First-principles data

[r2SCAN meta-GGA] low-density amorphous InGaZnO4 (5.53 g/cm³), Zn atom (bonded to 4 O; 2.83 Å from the defect) at an O vacancy (charge +2; the missing O was bonded to 1 In, 1 Ga and 2 Zn; nearest metals Ga at 2.4 Å, In at 2.5 Å, Zn at 2.5 Å, Zn at 2.8 Å and Ga at 3.2 Å) (remark: not checked against measurements; a learned potential made the glass; without the cell's charged background, about 0.2 eV higher per unit of positive charge; with the core hole its sign may differ): initial-state ΔBE(Zn 1s) vs. the Zn mean in the defect-free film = 0.33 eV, initial-state Zn 1s core-level shift (CLS) from the same atom's binding energy in the pristine structure = 0.31 eV